formula	system	method	remark	solute segregation energy from its most stable site in bulk Al to the most favourable segregation site (negative for exothermic segregation) [eV]
Cu at the Σ3(111)[1-10] coherent twin boundary in fcc Al	boundary loaded with 1.21 solute atoms per nm²	DFT (PBEsol)	the same calculation in r2SCAN missed its lab check; the solute's site lies off the boundary plane	0.01